[r2SCAN's bands fitted to HSE06's (with spin-orbit coupling)] AgZnGaSe3 in Cm, monoclinic: bandgap of the input band structure (HSE06 with SOC) = 1.10 eV
[r2SCAN's bands fitted to HSE06's (with spin-orbit coupling)] wurtzite-derived CdGeN2: bandgap of the input band structure (HSE06 with SOC) = 2.31 eV
[r2SCAN's bands fitted to HSE06's (with spin-orbit coupling)] La2PdSe3 in Pnma, orthorhombic: bandgap of the input band structure (HSE06 with SOC) = 0.74 eV
[r2SCAN's bands fitted to HSE06's (with spin-orbit coupling)] CdGa4As4Se in R3m: bandgap of the input band structure (HSE06 with SOC) = 1.04 eV
[r2SCAN's bands fitted to HSE06's (with spin-orbit coupling)] BiScO3 in C2/c: bandgap of the input band structure (HSE06 with SOC) = 3.57 eV
[r2SCAN's bands fitted to HSE06's (with spin-orbit coupling)] ZnInAsTe in R3m, rhombohedral: bandgap of the input band structure (HSE06 with SOC) = 0.71 eV
[r2SCAN's bands fitted to HSE06's (with spin-orbit coupling)] Y2BeO4 in Pnma, orthorhombic: bandgap of the input band structure (HSE06 with SOC) = 5.76 eV
[r2SCAN's bands fitted to HSE06's (with spin-orbit coupling)] CuSe3Br in Pmna, orthorhombic: bandgap of the input band structure (HSE06 with SOC) = 1.79 eV